Calculated properties

interstitial Mn in amorphous HfSiO4 (defect charge 0, energetically preferred site of each cell, arithmetic mean over cells) was studied in r²SCAN (remark: this method missed its lab check; a learned potential made the glass), where its first-neighbour distance of the Mn atom equals 2.11 Å.